DFT results

crystal & space group & system & theory & calculated band gap [eV] \\
\hline
SnPtS2Se2 & Pm, #6 & - & GLLB-SC & 0.49 \\
Mn2SbBi & P-6m2 & (11-20) surface, 4.2 Å film & PW91 & 0.00 \\